DFT results

formula & space group & system & theory & result \\
\hline
C (carbon) & - & atomically thin sheet, ε$_{biax}$ = -3% in plane & PBE & total energy per atom referenced to zero strain 65.19 meV atom⁻¹; average in-plane stress σ$_{2D}$ (+ tensile, − compressive) -13.81 N/m \\
MoSi$_2$C$_3$ & Imm2, no. 44 & ε = -2.25% along [100], all other strain components zero & MACE-MPA-0 (machine-learned potential) & total energy per atom referenced to zero strain 5.983 meV atom⁻¹; uniaxial stress (+ tensile, − compressive) -7.502 GPa \\
ordered Sn$_{0.0625}$Ge$_{0.1875}$Si$_{0.75}$ & R3m, no. 160 & (0001) in-plane biaxial strain of -0.75% & PET-MAD-S 1.6 (machine-learned potential) & total energy per atom referenced to zero strain 1.371 meV atom⁻¹; mean in-plane stress σ$_∥$ (positive = tensile) -1.381 GPa \\
2H-SnS2 & P-3m1 & +1.6% biaxial strain in the (0001) plane, other dimensions held & PET-OMAD-S+D3(BJ) (machine-learned potential) & total energy per atom referenced to zero strain 5.513 meV atom⁻¹; mean in-plane stress σ$_∥$ (positive = tensile) 2.531 GPa \\
rock-salt ScN & Fm-3m & +1.6% biaxial strain in the (001) plane & PET-MAD-S 1.6 (machine-learned potential) & total energy per atom referenced to zero strain 7.792 meV atom⁻¹; mean in-plane stress σ$_∥$ (positive = tensile) 6.723 GPa \\
InGa$_3$Al$_2$N$_6$ & Cm, no. 8 & +1.5% biaxial strain parallel to (001), zero out-of-plane strain & SevenNet-0 (machine-learned potential) & total energy per atom referenced to zero strain 7.113 meV atom⁻¹; mean in-plane stress σ$_∥$ (positive = tensile) 6.120 GPa \\
Heusler Co2MnSi & Fm-3m & +2.25% shear strain between [110] and [001] & PET-OMat-S (machine-learned potential) & total energy per atom referenced to zero strain 2.579 meV atom⁻¹; shearing stress (τ) 3.259 GPa \\
MnN$_2$O$_6$ & Pa$\bar{3}$, no. 205 & ε_[111] = -1%, uniaxial & PET-OMat-S (machine-learned potential) & total energy per atom referenced to zero strain 0.178 meV atom⁻¹; uniaxial stress (+ tensile, − compressive) -0.434 GPa \\
ordered HgS$_{0.6}$Se$_{0.4}$ & R3m, no. 160 & +2% biaxial strain parallel to (0001), zero out-of-plane strain & MACE-MPA-0+D3(BJ) (machine-learned potential) & total energy per atom referenced to zero strain 7.257 meV atom⁻¹; mean in-plane stress σ$_∥$ (positive = tensile) 2.025 GPa \\
Tl$_2$Ga$_2$Se$_3$Te & P3m1, no. 156 & ε_[11$\bar{2}$0] = +2.4%, uniaxial & PET-MAD-S 1.6+D3(BJ) (machine-learned potential) & total energy per atom referenced to zero strain 2.621 meV atom⁻¹; uniaxial stress (+ tensile, − compressive) 1.216 GPa \\
MnFe$_3$N & P4/mmm, no. 123 & +4.5% shear deformation between [001] and [110] & MACE-MPA-0 (machine-learned potential) & total energy per atom referenced to zero strain 6.624 meV atom⁻¹; shearing stress (τ) 4.411 GPa \\
TiNb$_2$MoCo$_8$ & P$\bar{4}$m2, no. 115 & +2% biaxial strain parallel to (100), zero out-of-plane strain & PET-OMat-S (machine-learned potential) & total energy per atom referenced to zero strain 13.65 meV atom⁻¹; mean in-plane stress σ$_∥$ (positive = tensile) 8.230 GPa \\